Formula & Symmetry & System & Functional & Density of states within about 0.4 eV of the Fermi level [states/eV per atom] \\
\hline
V10Ge7 & P-31m & - & DFT (r2SCAN) & 0.725 \\
Mg₂Pd₈Zn & P4/mmm, #123 & magnesium-site gold, 25% Au-doped & optPBE-vdW & 0.815 \\